{"compound": "CsIrS2", "space_group": "P63/mmc", "method": "HSE06 hybrid DFT", "calculated widest gap near the Fermi level [eV]": 2.287, "calculated gap between filled and empty levels [eV]": 2.287}